Simulation summary

According to r2SCAN+rVV10, the reaction Hacac → C5H7O2* + H* (by C-H scission, with the H going to the surface's N; Hacac = acetylacetone (enol)) on pristine TiN(100) (supercell area of 1.16 nm²) has a d_TS(H–N) of the bond formed in the reaction of 1.33 Å, a d_TS(C–H) of the bond cleaved in the reaction of 1.43 Å and a lower bound on the saddle-point imaginary frequency of 1442 cm^-1. At the r2SCAN+rVV10 level, the reaction O-H* + SiMe3(NEt2) → O-SiMe3* + HNEt2 (first ligand exchange) on hydroxylated m-HfO2(-111) with 2.3 terminal and 2.3 bridging OH groups per nm² (surface supercell of 1.31 nm²) shows a transition-state interatomic distance of the H–N bond made in the reaction of 1.03 Å, a transition-state interatomic distance of the Si–O bond made in the reaction of 2.14 Å, a TS bond length of the O–H bond that is cleaved of 2.15 Å, a TS bond length of the Si–N bond that is cleaved of 1.93 Å and a minimum possible magnitude of the imaginary frequency at the saddle point of 90 cm^-1.